Formula	Case	Functional	Remark	Result
lanthanum-doped ZrO2 in the polar Pca2_1 phase, La on 12.5% of cation sites with compensating V_O on 3.12% of O sites	no applied stress, random alloy modelled by one Zr28La4O62 SQS, single-domain, axis convention: 1 the longest axis, 3 parallel to P on the fluorite-referenced branch	r²SCAN+rVV10	not checked against measurements; the polar phase is strongly distorted	piezoelectric coefficient e31 -0.19 C/m²; piezoelectric coefficient e32 -0.71 C/m²; piezoelectric coefficient e15 0.14 C/m²; piezoelectric coefficient e24 0.71 C/m²
Si(100)-(2×1) fully terminated by H–Si–Si–OH dimers, all oriented the same way along the row	reaction O-H* + SiCl4 → O-SiCl3* + HCl (first ligand exchange), in-plane supercell area of 1.18 nm²	transition-state theory on HSE06-D3(BJ)//r²SCAN+rVV10 with a CCSD(T) cluster correction	r2SCAN+rVV10 missed its lab check on barriers	log10 k for the surface reaction of the adsorbed reactant (k in s⁻¹, 300 °C) 6.2; log10 k for the surface reaction of the adsorbed reactant (k in s⁻¹, 400 °C) 7.0
gas-phase reaction Sb(SiMe3)3 + NH3 → Sb(SiMe3)2(NH2) + SiHMe3	-	PBE0-D3(BJ)	not checked against measurements	reaction enthalpy change, ΔH_rxn (298 K) 91.0 kJ/mol; reaction entropy at a temperature of 298 K and a pressure of 1 bar 44 J/(mol K)
amorphous In-Zn oxide (In:Zn = 1:1)	O atom (neighbours Zn at 1.90 Å (which has 4 O), In at 2.10 Å (5 O), In at 2.12 Å (6 O); 2.37 Å from the defect) at interstitial H (charge -1; as H on metal; nearest metals In at 1.8 Å, In at 2.0 Å, In at 2.9 Å, In at 2.9 Å and In at 3.0 Å)	r²SCAN ΔSCF	not checked against measurements; a learned potential made the glass; usually not the lowest form at this charge; without the cell's charged background, about 0.2 eV higher per unit of positive charge	O 1s BE shift vs. mean O BE of the defect-free film -0.61 eV